Computed values

Sr-Mg-In compound Sr<sub>8</sub>Mg<sub>2</sub>In (Imm2) | DFT-r2SCAN | nearest-neighbour bond length d(Sr–In) 3.41 Å | nearest-neighbour bond length d(Sr–Mg) 3.53 Å
YPb<sub>2</sub>SbO<sub>6</sub> (Fm-3m) | DFT-r2SCAN | nearest-neighbour bond length d(Sb–O) 1.97 Å | nearest-neighbour bond length d(Y–O) 2.20 Å | nearest-neighbour bond length d(Pb–O) 2.95 Å
C24H32N10O10Zn (P-1) | r2SCAN+rVV10 | nearest-neighbour bond length d(O–H) 0.97 Å | nearest-neighbour bond length d(N–H) 1.04 Å | nearest-neighbour bond length d(C–H) 1.07 Å | nearest-neighbour bond length d(C–O) 1.26 Å | nearest-neighbour bond length d(C–N) 1.33 Å | nearest-neighbour C–C distance 1.37 Å
strontium gallium silicide (Sr<sub>2</sub>Ga<sub>3</sub>Si) (Fmmm) | DFT-r2SCAN | nearest-neighbour bond length d(Ga–Si) 2.44 Å | nearest-neighbour bond length d(Sr–Ga) 3.39 Å
sodium strontium tungsten oxide (Na<sub>3</sub>Sr<sub>2</sub>WO<sub>6</sub>) (C2/m) | r2SCAN+U | nearest-neighbour bond length d(W–O) 1.93 Å | nearest-neighbour bond length d(Na–O) 2.37 Å | nearest-neighbour bond length d(Sr–O) 2.46 Å
strontium scandium arsenide (Sr<sub>2</sub>ScAs<sub>2</sub>) (Ibam) | r2SCAN+rVV10 | nearest-neighbour bond length d(Sc–As) 2.70 Å | nearest-neighbour bond length d(Sr–As) 3.09 Å
Gd5O4(SeO3)2Cl3 (C2/m) | DFT-r2SCAN | nearest-neighbour bond length d(Se–O) 1.66 Å | nearest-neighbour bond length d(Gd–O) 2.23 Å | nearest-neighbour bond length d(Gd–Cl) 2.86 Å
Sr-La-Sn compound SrLaSn<sub>6</sub> (R-3m) | DFT-r2SCAN | nearest-neighbour Sn–Sn distance 3.05 Å | nearest-neighbour bond length d(La–Sn) 3.44 Å | nearest-neighbour bond length d(Sr–Sn) 3.45 Å
TiPd5Zn4 (P4/mmm) | DFT-r2SCAN | nearest-neighbour bond length d(Pd–Zn) 2.63 Å | nearest-neighbour bond length d(Ti–Pd) 2.76 Å
Sr2Pd4Si3 (Cmce) | DFT-r2SCAN | nearest-neighbour bond length d(Pd–Si) 2.46 Å | nearest-neighbour bond length d(Sr–Pd) 3.00 Å
La-Co-Zn-Ga compound LaCoZnGa<sub>2</sub> (P4/mmm) | DFT-r2SCAN | nearest-neighbour bond length d(Co–Ga) 2.28 Å | nearest-neighbour bond length d(Co–Zn) 2.31 Å | nearest-neighbour bond length d(La–Zn) 3.22 Å
sodium cadmium uranium sulfide (Na<sub>2</sub>CdUS<sub>4</sub>) (P2/m) | DFT-r2SCAN | nearest-neighbour bond length d(U–S) 2.68 Å | nearest-neighbour bond length d(Cd–S) 2.74 Å | nearest-neighbour bond length d(Na–S) 2.83 Å
cesium silver copper chloride (CsAgCuCl<sub>4</sub>) (P2<sub>1</sub>/m) | r2SCAN+U+rVV10 | nearest-neighbour bond length d(Cu–Cl) 2.19 Å | nearest-neighbour bond length d(Ag–Cl) 2.51 Å | nearest-neighbour bond length d(Cs–Cl) 3.29 Å
niobium vanadium oxide (NbVO<sub>4</sub>) (P2<sub>1</sub>/c) | r2SCAN+U | nearest-neighbour bond length d(Nb–O) 1.85 Å | nearest-neighbour bond length d(V–O) 1.93 Å
KMnBr2Cl (P4/mmm) | r2SCAN+U+rVV10 | nearest-neighbour bond length d(Mn–Cl) 2.47 Å | nearest-neighbour bond length d(Mn–Br) 2.67 Å | nearest-neighbour bond length d(K–Br) 3.64 Å
C10H8CdClN3S (P-1) | r2SCAN+rVV10 | nearest-neighbour bond length d(Cd–Cl) 2.56 Å
La-In-Sn compound La<sub>2</sub>In<sub>3</sub>Sn<sub>3</sub> (Pmmm) | DFT-r2SCAN | nearest-neighbour In–In distance 3.33 Å | nearest-neighbour bond length d(La–Sn) 3.34 Å | nearest-neighbour bond length d(In–Sn) 3.36 Å
Sc<sub>8</sub>Si<sub>3</sub>Te<sub>4</sub>S (R-3m) | DFT-r2SCAN | nearest-neighbour bond length d(Sc–Si) 2.68 Å | nearest-neighbour bond length d(Sc–S) 2.72 Å | nearest-neighbour bond length d(Sc–Te) 2.96 Å
copper mercury zinc fluoride (CuHgZnF<sub>6</sub>) (C2/c) | r2SCAN+U | nearest-neighbour bond length d(Cu–F) 1.92 Å | nearest-neighbour bond length d(Zn–F) 2.01 Å | nearest-neighbour bond length d(Hg–F) 2.16 Å
RbAgS3 (C2/c) | r2SCAN+rVV10 | nearest-neighbour S–S distance 2.11 Å | nearest-neighbour bond length d(Ag–S) 2.38 Å | nearest-neighbour bond length d(Rb–S) 3.33 Å
Ba-Sr-Ca compound Ba<sub>3</sub>Sr<sub>2</sub>Ca<sub>8</sub> (C2/m) | DFT-r2SCAN | nearest-neighbour Ca–Ca distance 3.50 Å | nearest-neighbour bond length d(Sr–Ca) 3.74 Å | nearest-neighbour bond length d(Ba–Ca) 3.90 Å
Sc5ZrZn3 (P63/mcm) | DFT-r2SCAN | nearest-neighbour bond length d(Sc–Zn) 2.75 Å | nearest-neighbour Sc–Sc distance 3.11 Å | nearest-neighbour Zr–Zr distance 3.11 Å
Ru-Ti-Al compound Ru<sub>2</sub>TiAl (P4/mmm) | DFT-r2SCAN | nearest-neighbour bond length d(Ru–Al) 2.61 Å | nearest-neighbour bond length d(Ru–Ti) 2.63 Å
yttrium silicide (Y<sub>8</sub>Si<sub>11</sub>) (Imm2) | DFT-r2SCAN | nearest-neighbour Si–Si distance 2.35 Å | nearest-neighbour bond length d(Y–Si) 2.89 Å
Rb2AgGaF6 (Fm-3m, #225) | DFT-r2SCAN | nearest-neighbour bond length d(Ga–F) 1.90 Å | nearest-neighbour bond length d(Ag–F) 2.40 Å | nearest-neighbour bond length d(Rb–F) 3.05 Å
SrMg2Ag2Ga2 (R-3m) | DFT-r2SCAN | nearest-neighbour bond length d(Ag–Ga) 2.63 Å | nearest-neighbour bond length d(Mg–Ag) 2.85 Å | nearest-neighbour bond length d(Sr–Ga) 3.44 Å
magnesium cobalt phosphide (Mg<sub>2</sub>Co<sub>2</sub>P) (P4/mbm) | DFT-r2SCAN | nearest-neighbour bond length d(Co–P) 2.21 Å | nearest-neighbour bond length d(Mg–Co) 2.59 Å
copper cobalt titanium sulfide (Cu<sub>2</sub>CoTi<sub>3</sub>S<sub>8</sub>) (R-3m) | DFT-r2SCAN | nearest-neighbour bond length d(Cu–S) 2.24 Å | nearest-neighbour bond length d(Co–S) 2.35 Å | nearest-neighbour bond length d(Ti–S) 2.43 Å
zirconium zinc boride (Zr<sub>6</sub>Zn<sub>23</sub>B) (Fm-3m) | DFT-r2SCAN | nearest-neighbour bond length d(Zr–B) 2.39 Å | nearest-neighbour Zn–Zn distance 2.49 Å
cesium gold selenide (Cs<sub>4</sub>AuSe) (I4<sub>1</sub>/amd) | DFT-r2SCAN | nearest-neighbour bond length d(Cs–Se) 3.65 Å | nearest-neighbour bond length d(Cs–Au) 3.76 Å
iron gold oxide (Fe<sub>2</sub>AuO) (Ima2) | DFT-r2SCAN | nearest-neighbour bond length d(Fe–O) 2.00 Å | nearest-neighbour bond length d(Fe–Au) 2.66 Å
silver manganese bromide (AgMn<sub>2</sub>Br<sub>6</sub>) (P-31m) | r2SCAN+U+rVV10 | nearest-neighbour bond length d(Mn–Br) 2.64 Å | nearest-neighbour bond length d(Ag–Br) 2.78 Å